Computed values

Formula & Symmetry & System & Theory & Remark & Result \\
\hline
HfZrO4 & Pc, No. 7 & Y on the Hf site paired with Sr on the Hf site, an ordered alloy, in its lowest form at each charge & DD-r²SCAN & not checked against measurements & relaxation volume for q = -1, E_F at the VBM 20.4 Å3; relaxation volume (charge state -1, electron reservoir at the CBM) 18.3 Å3; strain derivative of the defect formation energy, dE_f/dε, for biaxial tension in the (001) plane, q = -1, E_F at the VBM -331 meV/%; first derivative of the defect formation energy with respect to tensile strain, [100] uniaxial stress, q = -1, Fermi level pinned at the top of the valence band -109 meV/% \\
α-Al2O3 & R-3c & La on Al's site next to Zn on Al's site, in its lowest form at each charge & HSE06 & not checked against measurements & relaxation volume for q = -1, E_F at the VBM 22.9 Å3; relaxation volume (charge state -1, electron reservoir at the CBM) 14.7 Å3; strain derivative of the defect formation energy, dE_f/dε, for biaxial tension in the (001) plane, q = -1, E_F at the VBM -845 meV/%; dE_f/dε for uniaxial stress ∥ [100] (ε > 0 in tension, q = -1, E_F = E_VBM, min. over orientations) -323 meV/%; strain coefficient of the formation energy (tension positive) for uniaxial loading along [100] with free lateral relaxation, most positive over orientations, charge -1, Fermi level at E_V -275 meV/% \\
baddeleyite-type HfO2 & - & Ta on the Hf site paired with C on the O site, in its lowest form at each charge & r²SCAN & not checked against measurements & relaxation volume for q = -2, E_F at the VBM 7.3 Å3; relaxation volume (charge state -2, electron reservoir at the CBM) 5.5 Å3 \\
w-AlN & - & N vacancy defect paired with Be on the Al site, in its lowest form at each charge & HSE06 & not checked against measurements & relaxation volume for q = +2, E_F at the VBM 3.2 Å3; relaxation volume (charge state +2, electron reservoir at the CBM) 17.2 Å3; strain derivative of the defect formation energy, dE_f/dε, for biaxial tension in the (001) plane, q = +2, E_F at the VBM 76 meV/%; dE_f/dε for uniaxial stress ∥ [100] (ε > 0 in tension, q = +2, E_F = E_VBM, min. over orientations) 16 meV/%; strain coefficient of the formation energy (tension positive) for uniaxial loading along [100] with free lateral relaxation, most positive over orientations, charge +2, Fermi level at E_V 50 meV/% \\
3C-SiC & - & Si vacancy defect paired with O on the C site, in its lowest form at each charge & r²SCAN & not checked against measurements & relaxation volume for q = -1, E_F at the VBM -0.7 Å3; relaxation volume (charge state -1, electron reservoir at the CBM) -0.3 Å3; lowest (most negative or least positive) strain derivative of the formation energy among defect orientations, (001) biaxial tension, charge state -1, Fermi level at the valence band maximum -21 meV/%; (dE_f/dε_∥)_max over orientations, (001) biaxial strain, tension positive, q = -1, E_F = E_VBM 31 meV/%; dE_f/dε for uniaxial stress ∥ [110] (ε > 0 in tension, q = -1, E_F = E_VBM, min. over orientations) -15 meV/%; strain coefficient of the formation energy (tension positive) for uniaxial loading along [110] with free lateral relaxation, most positive over orientations, charge -1, Fermi level at E_V 44 meV/% \\
zircon-type HfSiO4 & - & Ti on the Hf site paired with F on the O site, in its lowest form at each charge & HSE06 & not checked against measurements & relaxation volume in charge state 0 -0.7 Å3 \\